Calculated properties

formula	symmetry	case	method	remark	result
rhombohedral NaNbO₂	R3m	-	PET-OMat-S (machine-learned potential)	-	compression modulus 147 GPa
rhombohedral CdHfAs₂	R-3m	-	BEEF-vdW	-	E_f -0.36 eV/atom
tetragonal CaPdAl₆	P4/mmm	-0.8% biaxial strain in the (001) plane	MACE-MPA-0 (machine-learned potential)	-	energy difference ΔE with respect to the unstrained lattice 0.782 meV per atom; mean in-plane stress σ_∥ (positive = tensile) -0.809 GPa
orthorhombic InAlPAs	Pmm2	-	DD-RSH-CAM	-	calculated minimum direct band gap 1.859 eV
CaScRh2	P4/mmm	-	PET-OMat-S (machine-learned potential)	-	compression modulus 88 GPa
triclinic Cs₂Sb₂STe₃	P1	-	HSE06 hybrid DFT	-	calculated minimum direct band gap 2.186 eV
monoclinic Au₃BiTe₄	C2/m	-	HSE06 hybrid DFT	without LO-TO splitting	highest-frequency Γ mode without LO–TO splitting 174 cm⁻¹
orthorhombic InAl₄SbAs₄	Imm2	-	HSE06 hybrid DFT	-	calculated minimum direct band gap 1.652 eV